Pd2Se3 (R-3m) (on the lattice of Pd2Te3) was studied in HSE06, where its electronic density of states near the Fermi level (within about 0.2 eV) equals 0.535 states/eV per atom.
Ta4NbC5 (I4/m) was studied in HISS, where its electronic density of states near the Fermi level (within about 0.2 eV) equals 0.255 states/eV per atom.
Within LAK, Y2TiIr3 (P4/mmm, tetragonal) is found to have an electronic density of states near the Fermi level (within about 0.2 eV) of 0.452 states/eV per atom.
TiMn4Al (F-43m, cubic) ((111) in-plane biaxial strain of -4.5%) was studied in rSCAN, where its electronic density of states near the Fermi level (within about 0.2 eV) equals 1.038 states/eV per atom, its ΔE vs. the undeformed cell equals 58.04 meV per atom and its average in-plane stress (tensile positive) equals -18.08 GPa.